Computed values

## Ru2O2I3Br (C2, monoclinic)
r²SCAN+rVV10 results
ΔHf: -0.73 eV atom⁻¹

## Bi2SbTe3 (P-3m1, trigonal), -4.5% uniaxial strain along [0001]
r²SCAN+D3(BJ) results
uniaxial stress σ (positive in tension): -1.383 GPa

## titanium carbide (P-6m2, hexagonal)
WC results
DOS within ~0.2 eV of EF: 0.202 states/eV per atom

## Sb2STe2 (P2/m, monoclinic), +1% uniaxial strain along [010]
HSE06+D3 results
maximum first-shell Sb–neighbour separation r_max: 3.219 Å
average transverse strain: -0.322 %

## Ta3Mo5 (Imm2)
BEEF-vdW results
mean atomic volume: 16.7 Å³ per atom

## RbTlAu2I4 (I222, orthorhombic)
DFT (r2SCAN) results
direction-averaged hole mass mh (harmonic mean): 1.859 m_e

## UAgAl (P63/mmc)
DFT (PBEsol) results
mean atomic volume: 18.9 Å³ per atom

## Cd2Zn3STe4 (R3m, rhombohedral)
DFT (PBEsol) results
mean atomic volume: 28.5 Å³ per atom

## Hf5TaNbC3 (P3m1, trigonal)
DFT (r2SCAN) results
theoretical VBM–CBM gap: 0.00 eV

## BiAlB2O6 (C2, monoclinic), +2.25% shear strain between [100] and [010]
DFT (PBEsol) results
average nearest-neighbor distance: 1.481 Å
min. B–1NN distance: 1.344 Å
maximum first-shell B–neighbour separation r_max: 1.408 Å

## BaNbP2O8 (P-3m1)
TM results
remark: doubtful: a missing or small moment may come from starting with too little spin, or none
DOS within ~0.4 eV of EF: 0.379 states/eV per atom

## PdIn2 (I4/mcm, tetragonal)
DFT (r2SCAN) results
theoretical density: 9.074 g/cm^3
average nearest-neighbor distance: 2.832 Å
a: 6.568 Å
lattice parameter c: 5.702 Å
average distance from the Pd site to its 10 nearest neighbors: 2.836 Å

## Ti5Cd3 (Cmmm, orthorhombic)
r²SCAN+SOC results
mean atomic volume: 18.1 Å³ per atom

## In6GaAlN8 (P3m1, trigonal), -1.2% biaxial strain in the (0001) plane
DFT (r2SCAN) results
theoretical VBM–CBM gap: 0.69 eV

## Ti2IrPtNi2Ga2 (P-4m2)
BLYP results
DOS within ~0.2 eV of EF: 0.874 states/eV per atom

## Fe3Co2 (P-3m1, trigonal), -4.5% biaxial strain in the (0001) plane
BEEF-vdW results
theoretical VBM–CBM gap: 0.00 eV